LDA run on Na2ZnSiSe4 in I-4, no. 82 finished: hole mass (harmonic mean over directions) = 0.461 m_e
r2SCAN run on InGa3PSb3 in P3m1, -3% uniaxial strain along [1-100] finished: lattice constant a = 4.198 Å, lattice constant c = 14.25 Å, density = 5.389 g/cm³, mean distance to the nearest neighbour = 2.575 Å, shortest distance from Sb to its first shell of neighbours = 2.605 Å, longest distance from Sb to its first shell of neighbours = 2.738 Å
r2SCAN run on Fr3At2IBr3Cl3 in Cm, no. 8 finished: lowest optical phonon at the zone centre (negative if imaginary) = 25.56 cm⁻¹, mean electronic relative permittivity = 3.418, long-wavelength refractive index (mean over directions) = 1.849
r2SCAN+SOC run on Hf3TaN4 in P-6m2, no. 187 finished: calculated band gap = 0.00 eV
revTPSS run on RuSe2 in P4_2/mnm, no. 136 finished: formation energy = -0.10 eV per atom [measured: RuSe2 (Pa-3): formation enthalpy -175.3 kJ/mol, or -0.60562 eV/atom (298 K)]
r2SCAN run on PbCd5Se6 in C2/m, no. 12, lattice parameters set to PbSn5Se6 values (remark: doubtful: a control may not isolate what it is meant to, or may not be quite as described) finished: lowest optical phonon at the zone centre (negative if imaginary) = -49.84 cm⁻¹
HSE12 run on InGa4N3As2 in R3m, no. 160 finished: volume = 16.3 Å³ per atom
r2SCAN run on CsMg4PAs2 in P4/mmm, no. 123, (100) plane strained biaxially by -1% finished: volume = 25.9 Å³ per atom
HSE06 run on YScGe2 in Amm2, no. 38 finished: density of states within about 0.2 eV of the Fermi level = 0.398 states/eV per atom, mean Fermi velocity = 5.792 10⁵ m/s, shear modulus (Hill average) = 61.51 GPa, Young's modulus (Hill average) = 150.5 GPa, Poisson's ratio (Hill average) = 0.223, longitudinal speed of sound in a polycrystal = 5.580 km/s
PBEsol run on AgCu2PS4 in Pmn2_1, no. 31 finished: volume = 17.9 Å³ per atom
PBEsol run on L12-ordered CoPd3 (remark: doubtful) finished: mean Fermi velocity = 2.306 10⁵ m/s
r2SCAN+D4 run on Ca4N2ClI in R-3m, +2.4% biaxial strain in the (11-20) plane finished: calculated smallest direct gap = 2.781 eV
PET-OMAD-S (machine-learned potential) run on Cu4As in I4/m, no. 87 finished: bulk modulus = 126 GPa
r2SCAN-L run on MgSiAs2 in Pna2_1, no. 33 finished: mean electron effective mass = 0.42 electron masses
GW (G0W0@HSE06) run on Sr4SnSi2GeO12 in P1 finished: calculated band gap = 5.83 eV
r2SCAN run on GaAlAs2 in P2/m finished: volume = 23.4 Å³ per atom